First-principles data

With WC, we obtain for ordered PtGe0.5Si0.5 (Pmc21) (-0.8% uniaxial strain along [100]) a D(E) averaged from about 0.2 eV below to about 0.2 eV above EF of 0.235 states/eV per atom.
With SCAN, we obtain for Bi (bismuth) (P4/nmm) (at 2 GPa) (remark: doubtful) a D(E) averaged from about 0.2 eV below to about 0.2 eV above EF of 0.530 states/eV per atom and a mean magnitude of the group velocity on the Fermi surface of 14.36 10⁵ m/s.